CuAl₂ (P3̄m1, #164) was studied in revPBE, where its lowest Γ-point phonon frequency excluding acoustic modes (imaginary reported as negative) equals 151.6 1/cm.
Within PET-OMAD-S+D3(BJ) (machine-learned potential), Mo₄S₄Se₃Te (P3m1, #156) is found to have a C44 of 26.27 GPa.
Ti₂NiCoO₆ (R3, #146) (under uniaxial strain of +1% in the [0001] direction) was studied in rigid-ion Morse (force field), where its strain energy equals 0.789 meV atom⁻¹ and its uniaxial stress σ (positive in tension) equals 2.391 GPa.
Within MS2, PbSi₃C₂Ge₂ (Cmm2, #35) is found to have a density of states N(E) averaged over approximately E_F ± 0.2 eV of 0.245 states/eV per atom.
CuHfTiSb3 (Pmm2) was studied in DFT-LDA, where its atomic volume equals 20 Å³/atom.
AlGa2As3 (Imm2) was studied in MACE-MPA-0 (machine-learned potential), where its atomic volume equals 24 Å³/atom.
Within DFT (PBEsol), Al₃YO₆ (R3, #146) is found to have an electron effective mass of 0.43 m₀.
YNiPb3 (Cmmm) was studied in PET-OMat-S (machine-learned potential) (remark: without LO-TO splitting), where its highest Γ-point phonon frequency equals 230 1/cm.